Computed values

Compound  Symmetry  Case  Functional  Remark  Result
the aqueous reaction H3PO4 + H8O6Si4 (SMILES O[Si]1(O)O[SiH2]O[SiH2]O[SiH2]O1) → Si(OH)2(OP(O)(OH)2)(OSiH2OSiH2OSiH2OH)  -  undissociated molecules at 1 mol/L in pure water, no explicit solvent  ωB97M-V/SMD//B3LYP-D4  checked against only a few measurements  Gibbs free energy change for the reaction at 25 °C 24.2 kJ/mol; E$_{el}$(products) − E$_{el}$(reactants) -37.3 kJ/mol
Mo(NH$_2$)Cl$_3$* → Mo(NH$_2$)Cl$_2$* + Cl* on the Mo/N-terminated β-Mo$_2$N(001) surface  -  -  r2SCAN+rVV10//rev-vdW-DF2  this method puts whole depositions too far uphill; may include the slab's own magnetism  reaction energy for separately adsorbed reactants and products 0.38 eV
elementary step SiICH$_2$CHCH$_2$* + * → CH$_2$CHCH$_2$* + SiI* on Si-terminated NiSi$_2$(111)  -  -  harmonic transition-state theory on r2SCAN+rVV10//rev-vdW-DF2  the same calculation in rev-vdW-DF2 missed its lab check on barriers; no saddle, as the path falls straight to the products  log10 of the forward rate coefficient in s⁻¹ at 200 °C 6.0; log10 of the forward rate coefficient in s⁻¹ at 300 °C 7.4; log10 of the forward rate coefficient in s⁻¹ at 400 °C 8.5; 300 °C reverse rate constant per site at unit coverages, log10(k/s⁻¹) 11.0
Rh(cyclo[CH2CH2CHCHCH2CHCHCH])(EtCp) adsorbed on Rh(211)  -  -  r2SCAN+rVV10//rev-vdW-DF2  the same calculation in rev-vdW-DF2 missed its lab check; some starts fell apart, so it may be short-lived; the slab's lower magnetic state isn't used  energy of formation from Rh(s), CH$_4$(g) and H$_2$(g) 12.50 eV
Si(100)-(2×1), with one H on each dimer atom  -  tricarbonyl(cycloheptatriene)molybdenum adsorbed, 1.18 nm² cell  transition-state theory on ωB97M-V//r2SCAN+rVV10  not checked against measurements  log10[k$_{des}$,mol (s⁻¹)] at 150 °C 11.1; log10[k$_{des}$,mol (s⁻¹)] at 250 °C 12.4
clean (110) surface of tungsten  -  F atom (bonded to Si) of intact adsorbed SiF4, at a coverage of 0.88/nm²  r2SCAN+rVV10  partly dissociated, with a bond stretched by over 18%; at best metastable, as a reacted form is lower  internuclear distance of the fluorine-silicon bond 1.58 Å; height above the topmost non-hydrogen atom of the adsorbate-free surface 3.7 Å
gas-phase dissociative electron attachment e⁻ + InMe(nPr) → In(nPr)⁻ + CH3  -  -  B2GP-PLYP-D3(BJ)//ωB97X-D3(BJ)  not checked against measurements  0 K thermochemical threshold energy 0.88 eV
NH$_2$/NH-terminated amorphous Si$_3$N$_4$ after structural rearrangement  -  recoil ejection of H from the surface, outermost H coordinated to 1 N of the surface, one run after a 5.724 eV kick straight out along the normal, lateral cell area 1.16 nm², 0 K  r2SCAN molecular dynamics  a learned potential made the glass  upward displacement of the H atom at 1.74 fs 0.53 Å; upward displacement of the H atom at 4.16 fs 1.03 Å; upward displacement of the H atom at 8.98 fs 1.52 Å; upward displacement of the H atom at 16.58 fs 2.02 Å; upward displacement of the H atom at 24.5 fs 2.53 Å
t-HfO$_2$ (P42/nmc)  -  0% biaxial strain relative to the polar phase's (101) plane, lowest-energy orientation for this phase  LDA  the same calculation in r2SCAN+rVV10 missed its lab check  energy difference from the polar Pca2_1 film, E − E$_{film}$(Pca2_1) 70.1 meV per formula unit
amorphous InGaZnO4  -  O atom (bonded to 3 In and 1 Ga; 3.36 Å from the defect) at an O vacancy (charge +2; the missing O was bonded to 1 In, 1 Ga and 1 Zn; nearest metals In at 2.1 Å, Ga at 2.3 Å, Zn at 2.4 Å, In at 3.0 Å and In at 3.4 Å)  HSE06 on r2SCAN geometries  such values missed their lab check; a learned potential made the glass; the sign means little, as η is near 1  ¹⁷O quadrupole coupling constant (C_Q) 3.71 MHz
single H atom bound to the Al/Ni-terminated NiAl(110) slab already bearing 8.5 Cl adatoms per nm²  -  simulation cell of 0.94 nm² in the surface plane  optB88-vdW//rev-vdW-DF2  the same calculation in rev-vdW-DF2 missed its lab check on clean surfaces  formation energy relative to H$_2$(g) 0.26 eV; shift in adsorption energy vs. the clean surface (positive if weaker) 0.51 eV
bare molybdenum(110)  -  reaction [C2H5O]* + MoO2Cl2 → Cl* + [C2H5O]MoO2Cl* at a full inhibitor layer of ethanol (bound by EtOH → C2H5O* + ½ H2; 5.9 per nm²), lateral cell area: 1.54 nm²  optB88-vdW//r2SCAN+rVV10  not checked against measurements; other bonds change too  ΔE$_{rxn}$ (separated reactants → adsorbed products) -2.93 eV
product complex for the gas-phase ligand-exchange reaction MoO$_2$F$_2$ + AlI$_3$ → MoO$_2$FI + AlFI$_2$  -  singlet state  ωB97M-V//ωB97X-D3(BJ)  not checked against measurements  298 K enthalpy referenced to the isolated reactants -133.2 kJ/mol
H$_2$S on the GaN(0001) surface with three F atoms per four top-layer Ga  -  intact molecule, surface coverage 0.95 nm^-2  r2SCAN+rVV10  the slab has an unscreened polarization field; a bond of the surface opens  net Bader charge of the adsorbate 0.28 e; vacuum level shift ΔE$_{vac}$ due to adsorption -0.23 eV
α-Ti  P63/mmc  Ag on Ti's site  RPBE  the same calculation in PBEsol missed its lab check  algebraically smallest eigenvalue of P$_{ij}$, the elastic dipole tensor (positive if the crystal expands) -0.6 eV; intermediate eigenvalue of the elastic dipole tensor (positive for lattice expansion) -0.6 eV; P$_1$ (elastic dipole principal values ordered P$_1$ ≥ P$_2$ ≥ P$_3$, positive for dilatation of the crystal) 1.1 eV
gaseous WF3  -  name: tungsten trifluoride  ωB97X-D3(BJ)  a ground state's spin is unsure  harmonic frequency ω_1 (of 6 modes, lowest first) 143 cm^-1; harmonic frequency ω_2 (of 6 modes, lowest first) 156 cm^-1; harmonic frequency ω_3 (of 6 modes, lowest first) 157 cm^-1; harmonic frequency ω_4 (of 6 modes, lowest first) 682 cm^-1; harmonic frequency ω_5 (of 6 modes, lowest first) 682 cm^-1; harmonic frequency ω_6 (of 6 modes, lowest first) 690 cm^-1